Calculated properties

a-SiO2 (4.1 Si-CH3/nm²), C atom (in a molecule with no bond to the surface; bonded to 3 C) of intact adsorbed benzaldehyde, coverage 0.69 per nm² / PBEsol ΔSCF on r2SCAN+rVV10 geometries (remark: not checked against measurements; one small patch, and a learned potential made the glass; at best metastable, as a reacted form is lower) / core-level C 1s binding-energy shift (relative to C bonded to 3 C in gaseous benzaldehyde): -1.12 eV